{"formula": "α-cristobalite SiO2(101) surface with 4.9 single silanol groups per nm²", "case": "band of the bend of OH bonded to Si (mixed with the Si-O stretch of OH bonded to Si; motion of the slab's own bonds; 3 modes per cell) at the reacting site before the step O-H* + Hf(OMe)4 → O-Hf(OMe)3* + MeOH, 1.6 nm² supercell", "xc": "r2SCAN+rVV10", "remark": "such values missed their lab check in r2SCAN+rVV10", "harmonic band position averaged over modes with intensities as weights [cm⁻¹]": 982}